First-principles data

crystal & symmetry & case & theory & result & measured \\
\hline
K3BaTa4O12 & Im-3m & - & r2SCAN, with independent particles & 248 nm k value of the film 0.81; film n at 248 nm 2.50 & - \\
Sr3SnS4 & I-43m & - & DFT (r2SCAN) & rigidity modulus 28 GPa; Young's modulus 70 GPa & - \\
Mn1 O3 Ti1 & #161 & - & r2SCAN+U, with HSE06's ε∞ & static dielectric constant 30 & Mn1 O3 Ti1 (R-3): static permittivity = 20.4 (ceramic, microwave frequency) \\
Co1 Na9 O18 Si6 & #148 & - & r2SCAN+rVV10 & volume 11 Å³/atom & - \\
LiW2O4I2Br3 & P-1 & - & r2SCAN+rVV10 & volumetric mass density 5.53 g/cm^3; E$_{hull}$ (compound itself excluded from the hull) 29 meV atom⁻¹; cohesive energy 4.57 eV per atom & - \\
BaCr2O4 & Pmmn & - & r2SCAN+U & largest local moment 2.42 Bohr magnetons; saturation magnetization 0.00 T; energetic preference for ferromagnetism over the lowest-lying alternative ordering -21 meV per magnetic atom & - \\
C3 Sc1 W2 & #187 & - & DFT (r2SCAN) & ω$_{log}$ (r2SCAN) 34.2 meV; intrinsic London penetration depth calculated with r²SCAN 62 nm; r2SCAN superconducting coherence length in the clean limit 39 nm; r2SCAN superconducting gap anisotropy on the Fermi surface 21 %; λ$_{ep}$⟨(ħω)²⟩ with the r²SCAN functional 1560 meV² & - \\
zinc-blende InAs & F-43m & - & r2SCAN+rVV10 & highest principal lattice thermal conductivity (LTC) at 300 K from an r2SCAN phonon BTE calculation 26.81 W/(m K) & - \\
Ag3 Cs2 & #164 & - & DFT (PBEsol) & net magnetization 0.0 μB per atom & - \\
Ca3 La1 O4 & #166 & - & DFT (r2SCAN) & net magnetization 0.0 μB per atom & - \\
Ge2 Pt1 S2(4$\bar{3}$$\bar{1}$1) & #148 & - & r2SCAN+rVV10 & γ$_{surf}$ 0.9 J/m2 & - \\
K2InGaSn4 & P21 & - & r2SCAN+rVV10 & enthalpy of formation -0.3 eV per atom & - \\
Sb2 Sn1 Te4 & #166 & - & r2SCAN+rVV10 & calculated energy gap 0.3 eV & - \\
Mo4 Si3 Tc1 & #140 & - & DFT (r2SCAN) & rigidity modulus 121 GPa; Young's modulus 314 GPa & - \\
Ba1 N2 Zr1 & #129 & - & B3LYP & net magnetization 0.0 μB per atom & - \\
Bi3 I6 Te2 Tl1 & #5 & - & r2SCAN+rVV10 & compression modulus 12 GPa & - \\
La1 N7 Sm2 Th4 & #1 & - & DFT (r2SCAN) & compression modulus 167 GPa & - \\
Al1 O3 Sc1 & #12 & temperature: 300, grain: 20 & Boltzmann equation in the hybrid HSE06 & HSE06-BTE ⟨κ$_l$⟩ at 300 K 25.91 W/(m K); min. principal κ$_L$ (300 K, BTE, HSE06) 16.99 W/(m K); κ$_L$,max/κ$_L$,min at 300 K (HSE06, BTE) 2.18; mean relative phonon linewidth at 300 K (BTE, HSE06) 0.91 %; coherence fraction κ$_C$/κ$_L$ at 300 K (HSE06, BTE) 1.32 %; directionally averaged HSE06 κ$_L$ at 300 K with 20 nm grains 8.5 W/(m K) & - \\
Sr3PbSe2S2 & P4/mmm & - & r2SCAN+rVV10 & volumetric mass density 5.03 g/cm^3; E$_{hull}$ (compound itself excluded from the hull) 18 meV atom⁻¹; cohesive energy 4.55 eV per atom & - \\
Cu1 Li2 Ta1 Te4 & #111 & compare: mixture & BEEF-vdW & BEEF-vdW formation energy -0.540 eV per atom; formation energy uncertainty from the BEEF-vdW ensemble 0.082 eV per atom; spread in the energy relative to the mixture of competing phases 42 meV atom⁻¹; fraction of the ensemble in which it is lower in energy than the mixture of competing phases 29 % & - \\
Ag1 Au3 K3 & #63 & - & r2SCAN, for the best-conducting or the mean polarisation & lowest plasmon excitation energy (polarization-averaged or polarized along the best-conducting direction) 5.80 eV & - \\
Cu1 In3 Se5(110) & #1 & - & r2SCAN+rVV10 & γ$_{surf}$ 0.6 J/m2 & - \\
B4 Ca1 Re1 & #55 & - & DFT (r2SCAN) & enthalpy of formation -0.4 eV per atom & - \\
B1 N3 Sr3 & #123 & temperature: 900, bands: hse06, carriers: electrons, doping: 19 & strained cells' stresses (r2SCAN) & longitudinal modulus M passed to AMSET 100 GPa & - \\